Computed values

## Ti-Mo-In compound Ti$_{5}$MoIn$_{2}$ [I4/mmm]
r2SCAN results
titanium 3d density of states at the Fermi energy per eV per titanium atom: 0.74
molybdenum 4d density of states at the Fermi energy per eV per molybdenum atom: 0.19
indium 5s density of states at the Fermi energy per eV per indium atom: 0.008
indium 5p density of states at the Fermi energy per eV per indium atom: 0.23

## Cu-Au-In compound CuAu$_{14}$In [Amm2]
r2SCAN results
copper 3d density of states at the Fermi energy per eV per copper atom: 0.090
gold 5d density of states at the Fermi energy per eV per gold atom: 0.096
indium 5s density of states at the Fermi energy per eV per indium atom: 0.11
indium 5p density of states at the Fermi energy per eV per indium atom: 0.47

## La2Ni3PdGa2 [P3m1]
r2SCAN results
lanthanum 5d density of states at the Fermi energy per eV per lanthanum atom: 0.65
lanthanum 4f density of states at the Fermi energy per eV per lanthanum atom: 0.092
nickel 3d density of states at the Fermi energy per eV per nickel atom: 0.48
palladium 4d density of states at the Fermi energy per eV per palladium atom: 0.17
gallium 4s density of states at the Fermi energy per eV per gallium atom: 0.038
gallium 4p density of states at the Fermi energy per eV per gallium atom: 0.60

## Y$_{6}$Si$_{2}$TeS$_{3}$ [C2/m]
r2SCAN results
yttrium 4d density of states at the Fermi energy per eV per yttrium atom: 0.45
silicon 3p density of states at the Fermi energy per eV per silicon atom: 0.11
tellurium 5s density of states at the Fermi energy per eV per tellurium atom: 0.003
tellurium 5p density of states at the Fermi energy per eV per tellurium atom: 0.080
sulfur 3p density of states at the Fermi energy per eV per sulfur atom: 0.048

## Sr$_{2}$GeSi$_{2}$ [C2/m]
r2SCAN results
strontium 4d density of states at the Fermi energy per eV per strontium atom: 0.34
germanium 4s density of states at the Fermi energy per eV per germanium atom: 0.075
germanium 4p density of states at the Fermi energy per eV per germanium atom: 0.24
silicon 3p density of states at the Fermi energy per eV per silicon atom: 0.38

## ScCuAu [I4mm]
r2SCAN results
scandium 3d density of states at the Fermi energy per eV per scandium atom: 0.49
copper 3d density of states at the Fermi energy per eV per copper atom: 0.029
gold 5d density of states at the Fermi energy per eV per gold atom: 0.037

## Pt5CuZn6 [P2/m]
r2SCAN results
platinum 5d density of states at the Fermi energy per eV per platinum atom: 0.14
copper 3d density of states at the Fermi energy per eV per copper atom: 0.059
zinc 3d density of states at the Fermi energy per eV per zinc atom: 0.008

## La$_{3}$Cu$_{2}$Zn$_{2}$As$_{4}$ (lanthanum copper zinc arsenide) [P$\bar{3}$m1]
r2SCAN results
lanthanum 5d density of states at the Fermi energy per eV per lanthanum atom: 1.81
lanthanum 4f density of states at the Fermi energy per eV per lanthanum atom: 0.13
copper 3d density of states at the Fermi energy per eV per copper atom: 0.13
zinc 3d density of states at the Fermi energy per eV per zinc atom: 0.013
arsenic 4s density of states at the Fermi energy per eV per arsenic atom: 0.014
arsenic 4p density of states at the Fermi energy per eV per arsenic atom: 0.13

## hexagonal TbIr3B2 [P6/mmm]
r2SCAN results
terbium 5d density of states at the Fermi energy per eV per terbium atom: 0.17
iridium 5d density of states at the Fermi energy per eV per iridium atom: 0.34
boron 2p density of states at the Fermi energy per eV per boron atom: 0.13

## Ta$_{2}$Ni$_{3}$B$_{2}$ (tantalum nickel boride) [Cmmm]
r2SCAN results
tantalum 5d density of states at the Fermi energy per eV per tantalum atom: 0.48
nickel 3d density of states at the Fermi energy per eV per nickel atom: 0.54
boron 2p density of states at the Fermi energy per eV per boron atom: 0.069

## Ho$_{5}$Sb$_{3}$ (holmium antimonide) [P6$_{3}$/mcm]
r2SCAN+rVV10 results
holmium 5d density of states at the Fermi energy per eV per holmium atom: 0.94
antimony 5s density of states at the Fermi energy per eV per antimony atom: 0.007
antimony 5p density of states at the Fermi energy per eV per antimony atom: 0.090

## Ba2TeSe3 [Immm]
r2SCAN+rVV10 results
barium 5d density of states at the Fermi energy per eV per barium atom: 0.013
tellurium 5s density of states at the Fermi energy per eV per tellurium atom: 0.019
tellurium 5p density of states at the Fermi energy per eV per tellurium atom: 0.49
selenium 4p density of states at the Fermi energy per eV per selenium atom: 0.10

## Ba-Zn-Al compound BaZn$_{2}$Al$_{6}$ [P4/mmm]
r2SCAN results
barium 5d density of states at the Fermi energy per eV per barium atom: 0.27
zinc 3d density of states at the Fermi energy per eV per zinc atom: 0.010
aluminum 3p density of states at the Fermi energy per eV per aluminum atom: 0.26

## V-Ru-Ir compound V$_{5}$Ru$_{6}$Ir [Immm]
r2SCAN results
vanadium 3d density of states at the Fermi energy per eV per vanadium atom: 0.85
ruthenium 4d density of states at the Fermi energy per eV per ruthenium atom: 0.50
iridium 5d density of states at the Fermi energy per eV per iridium atom: 0.80

## Ni$_{7}$Ge (nickel germanide) [Fm$\bar{3}$m]
r2SCAN results
nickel 3d density of states at the Fermi energy per eV per nickel atom: 0.88
germanium 4s density of states at the Fermi energy per eV per germanium atom: 0.038
germanium 4p density of states at the Fermi energy per eV per germanium atom: 0.16

## Hf-Pt-Au compound HfPtAu [P4/mmm]
r2SCAN results
hafnium 5d density of states at the Fermi energy per eV per hafnium atom: 0.50
platinum 5d density of states at the Fermi energy per eV per platinum atom: 0.14
gold 5d density of states at the Fermi energy per eV per gold atom: 0.047

## LaHg2Cd [Fm-3m]
r2SCAN results
lanthanum 5d density of states at the Fermi energy per eV per lanthanum atom: 0.63
lanthanum 4f density of states at the Fermi energy per eV per lanthanum atom: 0.18
mercury 5d density of states at the Fermi energy per eV per mercury atom: 0.013
cadmium 4d density of states at the Fermi energy per eV per cadmium atom: 0.006

## La-Au-Sn compound LaAu$_{2}$Sn [Fm$\bar{3}$m]
r2SCAN results
lanthanum 5d density of states at the Fermi energy per eV per lanthanum atom: 0.43
lanthanum 4f density of states at the Fermi energy per eV per lanthanum atom: 0.12
gold 5d density of states at the Fermi energy per eV per gold atom: 0.060
tin 5s density of states at the Fermi energy per eV per tin atom: 0.056
tin 5p density of states at the Fermi energy per eV per tin atom: 0.48

## Y-Rh-Ga compound Y$_{5}$Rh$_{4}$Ga [P4/mmm]
r2SCAN results
yttrium 4d density of states at the Fermi energy per eV per yttrium atom: 0.35
rhodium 4d density of states at the Fermi energy per eV per rhodium atom: 0.41
gallium 4s density of states at the Fermi energy per eV per gallium atom: 0.037
gallium 4p density of states at the Fermi energy per eV per gallium atom: 0.40

## δ-Pd$_{2}$Al$_{3}$
r2SCAN results
palladium 4d density of states at the Fermi energy per eV per palladium atom: 0.13
aluminum 3p density of states at the Fermi energy per eV per aluminum atom: 0.22

## Pd-Pt-Ga compound Pd$_{3}$Pt$_{12}$Ga [P4/mmm]
r2SCAN results
palladium 4d density of states at the Fermi energy per eV per palladium atom: 1.40
platinum 5d density of states at the Fermi energy per eV per platinum atom: 1.33
gallium 4s density of states at the Fermi energy per eV per gallium atom: 0.080
gallium 4p density of states at the Fermi energy per eV per gallium atom: 0.12

## La-Ru-Sn compound La$_{2}$RuSn$_{2}$ [C2/m]
r2SCAN results
lanthanum 5d density of states at the Fermi energy per eV per lanthanum atom: 0.81
lanthanum 4f density of states at the Fermi energy per eV per lanthanum atom: 0.072
ruthenium 4d density of states at the Fermi energy per eV per ruthenium atom: 0.79
tin 5s density of states at the Fermi energy per eV per tin atom: 0.027
tin 5p density of states at the Fermi energy per eV per tin atom: 0.31

## Ti-Co-Pt compound Ti$_{3}$CoPt [P2$_{1}$/m]
r2SCAN results
titanium 3d density of states at the Fermi energy per eV per titanium atom: 0.73
cobalt 3d density of states at the Fermi energy per eV per cobalt atom: 0.40
platinum 5d density of states at the Fermi energy per eV per platinum atom: 0.16

## KRu$_{2}$P$_{2}$ (potassium ruthenium phosphide) [I4/mmm]
r2SCAN results
ruthenium 4d density of states at the Fermi energy per eV per ruthenium atom: 0.62
phosphorus 3p density of states at the Fermi energy per eV per phosphorus atom: 0.33